DFT results

We ran r²SCAN+rVV10 on a surface Si atom (bonded to 4 Ni and Si, and to Cl of the adsorbate; 0.1 Å above the adsorbate-free surface's top heavy atom) beside reacted SiMe2Cl2 (split into C2H6ClSi (on Ni and Si) and Cl (on Si)) on bare NiSi(010), in the setting Pnma, whose b is the shortest axis (coverage 0.89 per nm²) (remark: the thin slab distorts; the surface is metastable, as it has a lower form; other products may be lower) and found that its length of the shortest silicon–nickel bond is 2.26 Å, its largest bond length d(Si–Ni) is 2.44 Å, its d_Si-Si is 2.47 Å and its d(Si–Cl_ads) is 2.11 Å.